Computed values

Task: estimate the PBE0-D3(BJ)/SMD//B3LYP-D4 result for Si-O bond scission in SiF3-OZr(OH)3 (Zr silicate cluster model) by aqueous F⁻ (associative attack at 1 molar etchant, with 3 more water molecules included explicitly) (remark: this method missed its lab check; includes the metal's uptake of water; the metal may hold too few waters; forms with a further bridge, which can be much lower, were left out).
Answer: G(INT3, adduct) − G(separated reactants) at 25 °C -38.1 kJ mol⁻¹, G(TS4) − G(separated reactants) for Si-O cleavage at 25 °C 0.7 kJ mol⁻¹ and Gibbs energy ΔG of the post-reactive complex relative to the reactants at infinite separation (25 °C) -20.6 kJ mol⁻¹